Compound & System & Theory & Remark & Result \\
\hline
Si0.5Ge0.5(100) with Si-OH and Ge-H on every dimer, zigzagging between the two sides of the row & reaction O-[C3H9Si]* + Ru(EtCp)2 → O-Ru(EtCp)* + [C3H9Si]EtCp (Ru(EtCp)2 = bis(ethylcyclopentadienyl)ruthenium) at a full inhibitor layer of (dimethylamino)trimethylsilane (bound by SiMe3(NMe2) + H* → SiC3H9* + C2H7N; 3.3 per nm²), less one molecule per cell,, 1.22 nm² cell & rev-vdW-DF2//r2SCAN+rVV10 & not checked against measurements; from a constrained structure, not a true saddle; one random arrangement of the alloy & ETS − E(separated reactants) 4.37 eV; Ea from the adsorbed state 5.21 eV \\
pristine W(110) & reaction [C4H9S]* + Hf(NMe2)4 → NMe2* + [C4H9S]Hf(NMe2)3 (Hf(NMe2)4 = tetrakis(dimethylamido)hafnium) at a full inhibitor layer of butanethiol (bound by BuSH → C4H9S* + ½ H2; 6.1 per nm²), less one molecule per cell,, 1.48 nm² cell & rev-vdW-DF2//r2SCAN+rVV10 & not checked against measurements; from a constrained structure, not a true saddle; the reference layer relaxed to a lower form & ETS − E(separated reactants) 5.26 eV; Ea from the adsorbed state 5.82 eV \\
pristine Ru(0001) & reaction [C4H9Si]H* + Hf(NMe2)4 → [C4H9Si]Hf(NMe2)3* + HNMe2 (Hf(NMe2)4 = tetrakis(dimethylamido)hafnium) at a full inhibitor layer of butylsilane (bound by SiH3(nBu) → SiC4H10* + H2; 6.3 per nm²), 1.57 nm² cell & optB88-vdW//r2SCAN+rVV10 & not checked against measurements; from a constrained structure, not a true saddle; the reference layer relaxed to a lower form & ETS − E(separated reactants) 10.62 eV; Ea from the adsorbed state 11.49 eV \\
amorphous HfO2 film surface with an areal OH density of 6.7/nm² & reaction O-H* + InMe3 → O-InMe2* + CH4 (InMe3 = trimethylindium) at a full inhibitor layer of (dimethylamino)trimethylsilane (bound by SiMe3(NMe2) + H* → SiC3H9* + C2H7N; 2.5 per nm²), less one molecule per cell,, 1.19 nm² cell & rev-vdW-DF2//r2SCAN+rVV10 & not checked against measurements; one patch of a glass that a learned potential made & ETS − E(separated reactants) -0.11 eV; Ea from the adsorbed state 0.81 eV; change in transition-state energy due to the inhibitor (inhibited − uninhibited, most favorable site on each) 0.45 eV; final-state energy with products adsorbed, relative to reactants at infinite separation -0.86 eV; reaction energy between isolated reactants and isolated products -1.77 eV \\
wurtzite CoO(0001) with 5.7 bridging OH per nm² (a model of native cobalt oxide) & reaction O-H* + Ru(tmm)(CO)3 → O-Ru(CO)3(tmm·H)* (Ru(tmm)(CO)3 = tricarbonyl(trimethylenemethane)ruthenium) at a full inhibitor layer of ethanol (bound by EtOH + OH* → C2H5O* + H2O; 5.7 per nm²), less one molecule per cell,, 1.40 nm² cell & r2SCAN+rVV10 & not checked against measurements; a higher saddle may lie on the way; from a constrained structure, not a true saddle; the constraint may raise the top & ETS − E(separated reactants) 2.34 eV; Ea from the adsorbed state 2.76 eV; change in transition-state energy due to the inhibitor (inhibited − uninhibited, most favorable site on each) 2.14 eV \\
pristine Cu(111) & reaction [C6H5N]H* + Ta(NMe2)5 → [C6H5N]Ta(NMe2)4* + HNMe2 (Ta(NMe2)5 = pentakis(dimethylamido)tantalum) at a full inhibitor layer of aniline (bound by aniline → C6H6N* + ½ H2; 5.4 per nm²), 1.48 nm² cell & optB88-vdW//r2SCAN+rVV10 & not checked against measurements; a lower path may exist; an inhibitor lifts off the surface, over an unknown barrier; from a constrained structure, not a true saddle; includes a rearrangement of the surface; its electronic state is in doubt & ETS − E(separated reactants) 7.80 eV; Ea from the adsorbed state 8.66 eV \\
pristine Mo(110) & reaction ZnEt2 → ZnEt* + Et* (ZnEt2 = diethylzinc) at a full inhibitor layer of butanethiol (bound by BuSH → C4H9S* + ½ H2; 5.9 per nm²), 1.54 nm² cell & rev-vdW-DF2//r2SCAN+rVV10 & not checked against measurements; from a constrained structure, not a true saddle; the inhibitors move aside, over an unknown barrier; the top may be a constrained point on the way into the layer & ETS − E(separated reactants) 1.63 eV; change in transition-state energy due to the inhibitor (inhibited − uninhibited, most favorable site on each) 3.29 eV \\
amorphous Al2O3 film surface with an areal OH density of 7.2/nm² & reaction WOCl4 → WOCl3* + Cl* at a full inhibitor layer of aniline (bound by aniline + OH* → C6H6N* + H2O; 4.5 per nm²), 1.11 nm² cell & optB88-vdW//r2SCAN+rVV10 & not checked against measurements; from a constrained structure, not a true saddle; one patch of a glass that a learned potential made; the slab has a lower form & ETS − E(separated reactants) 3.77 eV; Ea from the adsorbed state 4.45 eV; change in transition-state energy due to the inhibitor (inhibited − uninhibited, most favorable site on each) 4.78 eV \\
bare Pt(111) & reaction C2H3O2* + H2O → AcOH + OH* at a full inhibitor layer of acetic acid (bound by AcOH → C2H3O2* + ½ H2; 7.2 per nm²), 1.67 nm² cell & rev-vdW-DF2//r2SCAN+rVV10 & r2SCAN+rVV10 missed its lab check on layers' densities and losses; a higher saddle may lie on the way & ETS − E(separated reactants) 0.21 eV \\
bare TiN(100) & reaction [C5H4N]* + Mo(cht)(CO)3 → [C5H4N]Mo(cht)(CO)2* + CO (Mo(cht)(CO)3 = tricarbonyl(cycloheptatriene)molybdenum) at a full inhibitor layer of pyridine (bound by pyridine → C5H4N* + ½ H2; 4.5 per nm²), less one molecule per cell,, 1.78 nm² cell & optB88-vdW//r2SCAN+rVV10 & not checked against measurements; a spectator ligand has slipped on or left its metal & ETS − E(separated reactants) 2.06 eV; reaction energy between isolated reactants and isolated products 1.81 eV \\
a-Si3N4 with 4.3 NH2/nm² and 4.3 NH/nm² & reaction [C6H5O]* + Hf(NMe2)4 → NMe2* + [C6H5O]Hf(NMe2)3 (Hf(NMe2)4 = tetrakis(dimethylamido)hafnium) at a full inhibitor layer of phenol (bound by phenol → C6H5O* + H*; 1.7 per nm²), less one molecule per cell,, 1.16 nm² cell & optB88-vdW//r2SCAN+rVV10 & not checked against measurements; from a constrained structure, not a true saddle; its edge-sharing tetrahedra may be unusually reactive; one patch of a glass that a learned potential made; the slab has a lower form & ETS − E(separated reactants) -0.04 eV; Ea from the adsorbed state 1.28 eV \\
La2O3(0001) (hexagonal, hydroxylated, 10.0 OH/nm²) & reaction O-H* + MoO2Cl2 → O-MoOCl2(OH)*, 1.20 nm² cell & rev-vdW-DF2//r2SCAN+rVV10 & r2SCAN+rVV10 missed its lab check on barriers; a higher saddle may lie on the way; other bonds change too; the saddle may be that of another motion; the slab has a lower form; the surface has many forms, and lower ones may exist & ETS − E(separated reactants) -1.88 eV \\
amorphous TiO2 film surface with an areal OH density of 4.1/nm² & reaction [C5H7O2]* + TiCl4 → Cl* + [C5H7O2]TiCl3* at a full inhibitor layer of acetylacetone (enol) (bound by Hacac + OH* → C5H7O2* + H2O; 2.0 per nm²), less one molecule per cell,, 1.46 nm² cell & ωB97M-V//r2SCAN+rVV10 & not checked against measurements; from a constrained structure, not a true saddle; one patch of a glass that a learned potential made & ETS − E(separated reactants) -0.36 eV; Ea from the adsorbed state 0.63 eV \\
amorphous SiO2 film surface with an areal OH density of 4.1/nm² & reaction O-H* + CoCp(CO)2 → O-Co(CO)2* + CpH (CoCp(CO)2 = dicarbonyl(cyclopentadienyl)cobalt) at a full inhibitor layer of bis(dimethylamino)dimethylsilane (bound by SiMe2(NMe2)2 + H* → SiC4H12N* + C2H7N; 2.1 per nm²), 1.45 nm² cell & optB88-vdW//r2SCAN+rVV10 & not checked against measurements; one patch of a glass that a learned potential made; the slab has a lower form & ETS − E(separated reactants) 1.32 eV; Ea from the adsorbed state 2.17 eV; change in transition-state energy due to the inhibitor (inhibited − uninhibited, most favorable site on each) 0.52 eV; final-state energy with products adsorbed, relative to reactants at infinite separation 0.52 eV; reaction energy between isolated reactants and isolated products 1.60 eV \\
hydroxylated monoclinic ZrO2(-111), with 4.5 bridging OH per nm² & reaction Mo(cht)(CO)3 → Mo(cht)(CO)2* + CO (Mo(cht)(CO)3 = tricarbonyl(cycloheptatriene)molybdenum), 1.33 nm² cell & optB88-vdW//r2SCAN+rVV10 & r2SCAN+rVV10 missed its lab check on barriers; the saddle may be that of another motion & ETS − E(separated reactants) 0.78 eV \\
clean (010) surface of orthorhombic NiSi (Pnma, b < a and b < c) & reaction Ru(tmm)(CO)3 → Ru(tmm)(CO)2* + CO* (Ru(tmm)(CO)3 = tricarbonyl(trimethylenemethane)ruthenium) at a full inhibitor layer of butanethiol (bound by BuSH → C4H9S* + H*; 4.4 per nm²), 1.13 nm² cell & optB88-vdW//r2SCAN+rVV10 & not checked against measurements; the slab has a lower form & ETS − E(separated reactants) 1.34 eV; Ea from the adsorbed state 2.10 eV; change in transition-state energy due to the inhibitor (inhibited − uninhibited, most favorable site on each) 2.48 eV; final-state energy with products adsorbed, relative to reactants at infinite separation 1.03 eV \\
a-MoO3 surface (4.1 OH nm⁻²) representing the native oxide of molybdenum & reaction O-H* + Ru(EtCp)2 → O-Ru(EtCp)* + EtCpH (Ru(EtCp)2 = bis(ethylcyclopentadienyl)ruthenium) at a full inhibitor layer of 3-hexyne (bound by hexyne + H* → C6H11*; 2.7 per nm²), less one molecule per cell,, 1.46 nm² cell & rev-vdW-DF2//r2SCAN+rVV10 & not checked against measurements; an unconfirmed saddle; one patch of a glass that a learned potential made & ETS − E(separated reactants) 1.32 eV; Ea from the adsorbed state 2.05 eV; change in transition-state energy due to the inhibitor (inhibited − uninhibited, most favorable site on each) 1.30 eV \\
bare CoSi2(111), ending in a Si-Co-Si trilayer & reaction Ru(tmm)(CO)3 → Ru(tmm)(CO)2* + CO* (with further changes of bonds; Ru(tmm)(CO)3 = tricarbonyl(trimethylenemethane)ruthenium), 1.10 nm² cell & r2SCAN+rVV10 & this method missed its lab check on barriers; a higher saddle may lie on the way; a lower path may exist & ETS − E(separated reactants) -1.99 eV \\
clean TiC(100) & reaction Ru(tmm)(CO)3 → Ru(tmm)(CO)2* + CO* (Ru(tmm)(CO)3 = tricarbonyl(trimethylenemethane)ruthenium), 1.21 nm² cell & RPBE//r2SCAN+rVV10 & r2SCAN+rVV10 missed its lab check on barriers & ETS − E(separated reactants) 1.54 eV \\
bare tetragonal W2N(001), β-Mo2N-type & reaction Ru(EtCp)2 → C14H17Ru* + H* (by C-H scission, on the surface's metal atoms; Ru(EtCp)2 = bis(ethylcyclopentadienyl)ruthenium) at a full inhibitor layer of (dimethylamino)trimethylsilane (bound by SiMe3(NMe2) → SiC5H14N* + ½ H2; 2.0 per nm²), 1.46 nm² cell & r2SCAN+rVV10 & not checked against measurements; its electronic state is in doubt; the slab has a lower form; the top may be a constrained point on the way into the layer & ETS − E(separated reactants) 0.47 eV; Ea from the adsorbed state 1.53 eV; change in transition-state energy due to the inhibitor (inhibited − uninhibited, most favorable site on each) 4.69 eV \\